DFT results

ReVB4 [P-6m2]
functional: DFT-PBEsol
bulk modulus: 301 GPa

Ti2ZrC3 [P-3m1]
functional: DFT (LDA)
density of electronic states g(E) within roughly 0.4 eV on either side of the Fermi level: 0.167 states/eV per atom

GeSnO4 [P21/c], (001) surface, 7.7 Å film
functional: DFT (r2SCAN)
electron affinity χ: 5.82 eV

gold diantimonide (AuSb2) [Pa-3], neutral Sb on the Au site, 24-site supercell
functional: DFT-PBE
mean outward displacement of first-shell atoms from the defect site: 0.167 Å
largest displacement of a host atom: 0.167 Å

Ni2GeSi [Pmm2]
functional: SevenNet-l3i5 (machine-learned potential)
average volume per atom: 12.5 Å³ per atom

CoRuGeSi [P21], (100)-oriented surface, t_film = 4.6 Å
functional: DFT-PBEsol
surface energy σ: 1.88 J/m²

tetragonal copper cadmium germanium selenide, (100)-oriented surface, t_film = 11.5 Å
functional: DFT-PBEsol
E_vac − E_VBM: 5.63 eV

MgZnO2 [Cmmm], (010) surface, 3.9 Å film
functional: DFT-PBEsol
surface energy σ: 3.29 J/m²

Ge3Si3N8 [Pm]
functional: HSE06@PBE
computed width of the largest electronic gap close to EF: 4.848 eV
computed occupied-unoccupied gap: 4.848 eV

B2 LiMg [Pm-3m]
functional: DFT-PBEsol
density of electronic states g(E) within roughly 0.2 eV on either side of the Fermi level: 0.412 states/eV per atom
average vF: 9.208 10⁵ m/s

Mo2WSe6 [Cm], sheet, 2-layer
functional: PBE+D3(BJ)
mean NN distance: 2.531 Å
thickness d from the bottommost to the topmost atom: 9.736 Å
average interlayer distance d: 6.376 Å

Al3PtCoRh [Immm]
functional: DFT-PBEsol
average volume per atom: 13.0 Å³ per atom

Zn3Mg3S5Se [P3m1]
functional: HSE03
computed width of the largest electronic gap close to EF: 2.625 eV
computed occupied-unoccupied gap: 2.625 eV

BiSbSe3, sheet
functional: DFT (r2SCAN)
remark: doubtful
electron affinity χ: 4.95 eV

gupeiite (triiron silicide), (110)-oriented surface, t_film = 9.9 Å
functional: DFT-PBE
surface energy σ: 2.25 J/m²

α-gallia, (0001)-oriented surface, t_film = 6.7 Å
functional: HSE06@PBE
electron affinity χ: 3.63 eV
measured: Ga2O3 (C2/m): electron affinity = 4 eV